## RuNiGe$_{2}$ [Pmn2$_{1}$, no. 31]
DFT-PBEsol results
cell volume per atom: 13.9 Å³ per atom

## NbRuCoAl [P4mm, no. 99], -0.8% biaxial strain in the (001) plane
DFT-PBEsol results
cell volume per atom: 13.5 Å³ per atom